Computed values

Crystal, Symmetry, System, Method, Result
CaZrHf₂O₇, C2, +1% equibiaxial strain in (001), HSE06, maximum distance from O to its first-shell neighbors 2.360 angstrom; out-of-plane strain normal to (001) -0.975 %
Pb₂Zn₂S₃Se, R3̄m, -, HSE06, theoretical band-gap energy 0.3 eV